Mg2Ag5Sn2 (space group Amm2, orthorhombic) by DFT-r2SCAN -> DOS at the Fermi level 0.32 per eV per atom
Sc4Ni3C5 (space group C2/m, monoclinic) by DFT-r2SCAN -> absorption cross section per unit volume of a small sphere in water from 400 to 700 nm 19 μm²/μm³, absorption cross section per unit volume of a small sphere in water from 700 to 1350 nm 6.9 μm²/μm³
YPd2Ag3 (space group P6/mmm, hexagonal) by DFT-r2SCAN -> V_zz(Ag) 9.56 ×10²¹ V/m², Ag quadrupolar asymmetry parameter η_Q 0.57
Sr2Al6O11 (space group Pnnm, orthorhombic) by DFT-r2SCAN -> pressure coefficient of the band gap dE_g/dP 54.9 meV/GPa, computed bandgap volume deformation potential α_V -6.63 eV, computed dE_g^dir/d ln V -6.59 eV, bulk modulus under hydrostatic loading 121 GPa
C6H8ClNO (space group P2_1/c, monoclinic) by r2SCAN+SOC -> valence-band spin splitting Δ_v 0.00 meV, valence-band linear Rashba/Dresselhaus spin-splitting coefficient 0.00 eV Å, conduction-electron spin splitting 0.00 meV, linear spin-splitting coefficient of the conduction band 0.00 eV Å
C13H14FeO5 (space group P-1, triclinic) by r2SCAN+rVV10 -> average partial charge on iron by Bader partitioning 0.84 e, average partial charge on hydrogen by Bader partitioning 0.04 e, average partial charge on carbon by Bader partitioning 0.36 e, average partial charge on oxygen by Bader partitioning -1.21 e
MgV5O10 (space group P1, triclinic) by r2SCAN+U -> stiffness matrix element C24 -19.4 GPa, stiffness matrix element C25 7.3 GPa, stiffness matrix element C26 -8.8 GPa, stiffness matrix element C34 -1.7 GPa, stiffness matrix element C35 1.6 GPa, stiffness matrix element C36 -12.5 GPa
Cs2TaNiS4 (space group Fddd) by r2SCAN+rVV10 shifted to the HSE06 gap -> refractive index n_a at 589 nm 2.32, b-axis refractive index at 589 nm 2.08, RI at 589 nm (along c) 2.04
CaLa2YRh (space group P4/mmm, tetragonal) by DFT-r2SCAN -> La 5d orbital occupancy per atom 2.3, normalized first moment of the occupied La 5d projected density of states about E_F -1.57 eV, La 4f orbital occupancy per atom 0.2, normalized first moment of the occupied La 4f projected density of states about E_F -1.85 eV, Y 4d orbital occupancy per atom 1.7, normalized first moment of the occupied Y 4d projected density of states about E_F -1.44 eV
Ca2N2I (space group C2/c, monoclinic) by DFT-HSE06 -> computed min. direct gap 1.20 eV, computed E_g (with SOC) 1.03 eV
Sc8Fe2Al (space group C2/m, monoclinic) by DFT-r2SCAN -> d_NN(Sc–Fe) 2.59 Å, d_NN(Sc–Al) 2.99 Å
Ba2PtGa5 (space group Cmcm) by DFT-r2SCAN -> DOS at the Fermi level 0.27 per eV per atom
La2Ir2Ge (space group C2/c, monoclinic) by DFT-r2SCAN -> density of states at the Fermi level with spin-orbit coupling 0.54 per eV per atom
C4H3BrN2O (space group P2_1/c, monoclinic) by r2SCAN+rVV10 -> pressure coefficient of the band gap dE_g/dP -50.6 meV/GPa, computed bandgap volume deformation potential α_V 0.78 eV, computed dE_g^dir/d ln V 0.78 eV, bulk modulus under hydrostatic loading 15.4 GPa
ZrRuPdIn (space group F-43m, cubic) by DFT-r2SCAN -> 4d-projected local density of states at the Fermi level per eV per zirconium atom 0.68, 4d-projected local density of states at the Fermi level per eV per ruthenium atom 1.03, 4d-projected local density of states at the Fermi level per eV per palladium atom 0.48, 5s-projected local density of states at the Fermi level per eV per indium atom 0.028, 5p-projected local density of states at the Fermi level per eV per indium atom 0.42
Y4GeTe3 (space group Cmmm) by r2SCAN+rVV10 -> volume per atom 28.2 Å3/atom
Ti5WGa4 (space group P4/mmm) by DFT-r2SCAN -> real part of the relative permittivity at 633 nm 2.7, Im(ε) at 633 nm 26
Ca2Mg (space group I4/mmm, tetragonal) by DFT-r2SCAN -> stiffness matrix element C11 35.5 GPa, stiffness matrix element C12 13.2 GPa, stiffness matrix element C13 20.0 GPa, stiffness matrix element C33 28.4 GPa, stiffness matrix element C44 23.2 GPa, stiffness matrix element C66 19.0 GPa
LaAgAu (space group Pmma) by DFT-r2SCAN -> CIE 1976 lightness 79, a* (CIELAB colour) 2, colour coordinate b* 7, C* (CIELAB color) 7
C8H8ClNO6 (space group P-1) by r2SCAN+rVV10 -> C 2p orbital occupancy per atom 2.7, carbon 2p band centre (filled states only, valence band top at zero) -4.62 eV, H 1s orbital occupancy per atom 0.6, hydrogen 1s band centre (filled states only, valence band top at zero) -5.84 eV, O 2p orbital occupancy per atom 4.7, oxygen 2p band centre (filled states only, valence band top at zero) -3.02 eV
YbAuAl (space group Pnma, orthorhombic) by DFT-r2SCAN -> spectral width of the indefinite-permittivity range 0.00 eV, average interband ε₂ between 800 and 2500 nm 45
Rb2PuAs2O6 (space group C2/m) by DFT-r2SCAN -> hole effective mass along the b axis 1.7 m_0, valence-band hole effective mass at an angle of 7° to the reciprocal axis a* 3.0 m_0, hole band mass in a direction inclined at 7° to [001] 19 m_0
Ni2Pt (space group Pnma, orthorhombic) by r2SCAN+SOC -> magnetocrystalline anisotropy constant 1.50 MJ/m³, E_MCA 0.17 meV per magnetic atom, magnetocrystalline anisotropy field μ₀H_A 5.8 T, magnetic hardness parameter 2.11, theoretical maximum energy product 85 kJ/m³, spin magnetisation 0.65 T
Mg3HfRh4 (space group R-3m, rhombohedral) by DFT-r2SCAN -> Hf 5d orbital occupancy per atom 2.9, normalized first moment of the occupied Hf 5d projected density of states about E_F -2.96 eV, Rh 4d orbital occupancy per atom 8.7, normalized first moment of the occupied Rh 4d projected density of states about E_F -2.25 eV